## β-Si3N4(0001) functionalized with NH2 at 6.0/nm² and NH at 6.0/nm², band of the rock of NH2 bonded to Si (mixed with the Si-N stretch of NH2 bonded to Si; the higher in wavenumber of 2 such; 4 modes per cell) at the reacting site after the step N-H* + MoF6 → N-MoF5* + HF, 1.5 nm² cell
DFT (PBEsol) results
remark: not checked against measurements; other bonds also changed, which the equation doesn't show; the product may have lower forms
IR band intensity per simulation cell (electric field along the surface normal): 16 km/mol

## amorphous SiO2 with 4.1 OH/nm², band of the Si-O stretch of O bonded to Hf and Si (mixed with the bend of OH bonded to Si; motion of the slab's own bonds; the lower in wavenumber of 2 such; 2 modes per cell) at the reacting site after the step O-H* + O-Hf(NEtMe)3* → (O)2Hf(NEtMe)2* + HNEtMe (earlier: Hf(NEtMe)4 binds at O-H and loses NEtMe as HNEtMe), 1.5 nm² cell
DFT (PBEsol) results
remark: not checked against measurements; one small patch, and a learned potential made the glass; the product may have lower forms
IR band intensity per simulation cell (electric field along the surface normal): 6.3 km/mol